## Sr₂AuZn₃ (Fmmm), neutral vacancy on the Sr sublattice (V_{Sr}) (next to 4 Au and 8 Zn), cell size N_atoms = 36
r2SCAN results
DOS near EF (about ±0.4 eV): 0.590 states/eV per atom

## Ta2WMoP4 (P-6m2), Zr substituting for Ta, 1 in 8
PBEsol results
DOS near EF (about ±0.4 eV): 0.395 states/eV per atom

## Ba3Zr2O6 (I4/mmm), neutral O interstitial, 33-atom cell
PBEsol results
remark: doubtful: the average over energy may be far from the value at the Fermi level itself, and can even change the other way
DOS near EF (about ±0.4 eV): 0.174 states/eV per atom

## Hf4PtPd (P4/mmm), Ti substituting for Hf (next to 9 Hf, 1 Pd and 4 Pt), 2.78% Ti
v2-sregTM results
DOS near EF (about ±0.4 eV): 0.625 states/eV per atom

## Sr2Ir4ZnSn3 (P-4m2)
r2SCAN results
DOS near EF (about ±0.4 eV): 0.395 states/eV per atom

## Zr₂NbCo₄Ge₄ (Imm2)
HISS results
DOS near EF (about ±0.4 eV): 0.358 states/eV per atom

## Cu3Au-type VPt₃, Ge dopant on a vanadium site (Ge_{V}), substituted fraction x = 1/8
PBEsol results
DOS near EF (about ±0.4 eV): 0.981 states/eV per atom
near-EF spin polarization: 57.82 %
maximum spin magnetic moment on a single atom: 1.421 μ_B

## Zr4PtAg (P4/mmm), neutral Zr-on-Ag antisite, 24-atom cell
HSE06 results
DOS near EF (about ±0.4 eV): 0.622 states/eV per atom